DFT results

Sn₈Cd₇MoSb₈As₈ (P1) / r²SCANh / formation energy -0.1 eV per atom
Sc₂SiSe (I4₁/amd) / r²SCAN+rVV10 / formation energy -1.3 eV per atom